We ran PET-OMat-S (machine-learned potential) on a neutral Zr vacancy in Hf3ZrMoWN6 (R3) (48-atom cell, from the pure elements) (remark: doubtful: the cell's symmetry or starting geometry may have kept it from a lower structure) and found that its formation energy is 1.1 eV.
When a neutral Zn-on-Mg antisite in C15 MgZn2 (Fd-3m) (24-atom cell, Mg-rich) is calculated with GGA-PBE, the formation energy is 0.8 eV.
When V_{Si}^{×} in LaPt2Si (R-3m) (32-atom supercell, referenced to the pure elements) is calculated with GGA-PBEsol, the formation energy is 2.7 eV.
When V_{As}^{×} (site 2 of 5) in Ga3Al3As5Sb (P1) (24-atom supercell, referenced to the pure elements) is calculated with MACE-MPA-0 (machine-learned potential), the formation energy is 3.0 eV.
We ran GGA-PBEsol on Ti_{W}^{×} in TiNbW2Al12 (I4/mmm) (32-atom supercell, referenced to the pure elements) and found that its formation energy is -1.3 eV.
We ran SevenNet-l3i5 (machine-learned potential) on a neutral O interstitial in wurtzite ZnS (P63mc) (36-atom cell, Zn-rich) and found that its formation energy is 0.3 eV.
We ran LDA on V_{O}^{×} (site 1 of 6) in ordered Hf0.25Zr0.75O2 (Pmm2) (24-atom supercell, referenced to the pure elements) (remark: doubtful: it includes the strain energy of another functional's geometry) and found that its formation energy is 6.6 eV.
We ran r²SCAN on V_{Ge}^{×} (site 1 of 3) in Sn5SiGe6 (P31m) (36-atom supercell, referenced to the pure elements) (remark: doubtful: it includes the strain energy of another functional's geometry) and found that its formation energy is 2.1 eV.
When V_{Ti}^{×} (site 2 of 2) in ordered Hf0.2Ti0.8Se2 (P-3m1) (45-atom supercell, referenced to the pure elements) is calculated with PET-OMAD-S (machine-learned potential) (remark: doubtful: it includes the strain energy of another functional's geometry), the formation energy is 5.9 eV.
We ran GGA-PBEsol on Ge_{Si}^{×} (site 2 of 3) in Sn2GeSi3N8 (Pm) (28-atom supercell, referenced to the pure elements) and found that its formation energy is 2.1 eV.
When Nb_{Ti}^{×} in TiNbN2 (I4_1/amd) (32-atom supercell, referenced to the pure elements) is calculated with LDA (remark: doubtful: it includes the strain energy of another functional's geometry), the formation energy is 1.4 eV.
When Sn_{Si}^{×} (site 1 of 4) in ordered Sn0.2Si0.8C (R3m) (40-atom supercell, referenced to the pure elements) is calculated with GGA-PBEsol, the formation energy is 2.5 eV.